Simulation summary

| Compound | Symmetry | System | Theory | Remark | Result |
|---|---|---|---|---|---|
| face-centered cubic gold | - | point defect Pt(Au) | RPBE | the same calculation in PBEsol missed its lab check | Ω_rel -3.1 Å³; biaxial strain coefficient of the formation energy, (111) plane, tensile strain positive 14 meV/%; dE_f/dε (uniaxial stress ∥ [100], tensile ε > 0) 2 meV/% |
| rutile tin(IV) oxide | - | point defect F(i), in the lowest form on its migration path | r2SCAN meta-GGA | not checked against measurements | defect relaxation volume in charge state -1 at EF = E_VBM 2.2 Å³; relaxation volume for q = -1, EF at the CBM -6.4 Å³ |
| cubic magnesium monoxide | No. 225 | point defect F(O), in its lowest form at each charge | HSE06 hybrid DFT | not checked against measurements | defect relaxation volume in charge state +1 at EF = E_VBM 2.0 Å³; relaxation volume for q = +1, EF at the CBM 12.4 Å³; rate of change of the formation energy with equibiaxial tensile strain in (001), charge +1, Fermi level at the top of the valence band -29 meV/%; dE^f/dε under [110] uniaxial tension, charge state +1, EF = EV -14 meV/% |
| α-aluminum(III) oxide | - | Ge(Al)–H(i) center, in its lowest form at each charge | HSE06 hybrid DFT | not checked against measurements | relaxation volume in charge state 0 6.4 Å³; biaxial strain coefficient of the formation energy, (001) plane, tensile strain positive, charge state q = 0 -308 meV/%; dE_f/dε (uniaxial stress ∥ [100], tensile ε > 0, q = 0) -108 meV/% |
| wurtzite GaN | P63mc | interstitial H, in its lowest form at each charge | r2SCAN meta-GGA | not checked against measurements | defect relaxation volume in charge state +1 at EF = E_VBM 7.1 Å³; relaxation volume for q = +1, EF at the CBM 12.8 Å³; rate of change of the formation energy with equibiaxial tensile strain in (001), charge +1, Fermi level at the top of the valence band -121 meV/%; dE^f/dε under [100] uniaxial tension, charge state +1, EF = EV -41 meV/% |
| monoclinic CuAl | No. 12 | point defect Co(Al), the 4i Al site whose nearest neighbor is Cu at 2.43 Å, cell with β = 125° | r2SCAN meta-GGA | - | point-defect relaxation volume from a 240-site supercell calculation -2.9 Å³; shortest defect–Cu distance 2.47 Å; net atomic charge of the Co defect atom from Bader analysis -0.18 e; μ_Co of the defect atom (local, > 0 if aligned with the cell moment) 1.79 μB |
| cubic yttrium sesquioxide | No. 206 | point defect H(i), in its lowest form at each charge | DD-r2SCAN | not checked against measurements | defect relaxation volume in charge state -1 at EF = E_VBM 3.6 Å³; relaxation volume for q = -1, EF at the CBM -1.1 Å³; rate of change of the formation energy with equibiaxial tensile strain in (001), charge -1, Fermi level at the top of the valence band -35 meV/%; strain derivative of the defect formation energy for uniaxial stress along [110] (tensile strain positive), charge state -1, EF at the VBM, minimum over defect orientations -21 meV/%; strain coefficient of the formation energy (tension positive) for uniaxial loading along [110] with free lateral relaxation, most positive over orientations, charge -1, Fermi level at EV -7 meV/% |
| B4 zinc monoxide | - | point defect H(i), in the lowest form on its migration path | GGA-PBEsol | a rival form or path lies close; not checked against measurements | defect relaxation volume in charge state +1 at EF = E_VBM 9.4 Å³; relaxation volume for q = +1, EF at the CBM 11.0 Å³ |
| diamond cubic elemental silicon | - | point defect Tc(i), in its lowest form at each charge | HSE06 hybrid DFT | - | defect relaxation volume in charge state +1 at EF = E_VBM 2.0 Å³; relaxation volume for q = +1, EF at the CBM -0.8 Å³; rate of change of the formation energy with equibiaxial tensile strain in (001), charge +1, Fermi level at the top of the valence band -16 meV/%; dE^f/dε under [110] uniaxial tension, charge state +1, EF = EV -7 meV/% |
| cubic boron monoarsenide | - | As(B)–H(i) center, in its lowest form at each charge | HSE06 hybrid DFT | not checked against measurements | relaxation volume in charge state 0 19.8 Å³; biaxial strain coefficient of the formation energy, (001) plane, tensile strain positive, charge state q = 0 -275 meV/%; strain derivative of the defect formation energy for uniaxial stress along [110] (tensile strain positive), charge state 0, minimum over defect orientations -150 meV/%; highest slope of formation energy vs. tensile strain among defect orientations, uniaxial stress along [110], charge 0 -120 meV/% |
| NiSi2 | Fm-3m | In on Si's site | GGA-PBEsol | not checked against measurements | Ω_rel 8.4 Å³; biaxial strain coefficient of the formation energy, (001) plane, tensile strain positive -48 meV/%; dE_f/dε (uniaxial stress ∥ [100], tensile ε > 0) -14 meV/% |
| cubic germanium | No. 227 | Sb_Ge at the (111) extrinsic stacking fault, charge 0, with its carrier, as in a heavily doped crystal | r2SCAN (VASP) | - | relaxation volume far from the fault 18.0 Å³ |